Formula  Symmetry  Case  Functional  Result
tetragonal ordered Li2Zr0.5Ti0.5SiO5  P4mm, #99  under biaxial strain of +2.4% in the (001) plane  RPBE  me* 2.20 m₀
orthorhombic O5TaV  Pnma, #62  -  HSE06  calculated minimum direct band gap 3.507 eV